Computed values

compound	case	theory	result
α-cristobalite SiO2(101) surface with 4.9 single silanol groups/nm²	reaction O-H* + SiH3(NiPr2) → O-SiH2(NiPr2)* + H2 (first ligand exchange), simulation box cross-sectional area: 1.63 nm2	r²SCAN+rVV10	newly formed Si–O bond distance in the final state 1.64 Å
Si(100)-(2×1), with one Cl on each dimer atom	etch step (*Si)2(*SiCl)SiCl + H2O(g) → (*Si)2(*SiCl)Si(OH) + HCl(g) (H2O replacing Cl), 1.18 nm² cell	r²SCAN+rVV10	newly formed Si–O bond distance in the product state 1.64 Å